First-principles data

crystal & system & functional & remark & result \\
\hline
N dangling bond (backed by three Ga) with Se in place of the N near the interface of Al2O3 on GaN(0001) & in the GaN, 1.3 Å away from interface 2 with Al2O3, nitrogen face (000-1) & HSE06 & one site in one model; not checked against measurements & passivation reaction energy (negative if exothermic) exchanging atoms with trigonal Se and N2 molecules (Fermi level at mid-gap of GaN) -1.07 eV \\
N dangling bond (backed by two Si) with Se in place of the N near the interface of nitrided SiO2 on Si(001) & distance from interface 2 into the amorphous SiO2: 2.0 Å & HSE06 & one site in one model; not checked against measurements & passivation reaction energy (negative if exothermic) exchanging atoms with trigonal Se and N2 molecules (Fermi level at mid-gap of Si) 0.00 eV \\
N dangling bond (backed by two Si and one Al) with Se in place of the N near the interface of Si3N4 on the polar faces of Al0.25Ga0.75N & 1.1 Å into the amorphous Si3N4 from interface 1, the metal face, (0001), of Al0.25Ga0.75N against Si3N4 & HISS & one site in one model; not checked against measurements & passivation reaction energy (negative if exothermic) exchanging atoms with trigonal Se and N2 molecules (Fermi level at mid-gap of Al0.25Ga0.75N) 0.51 eV \\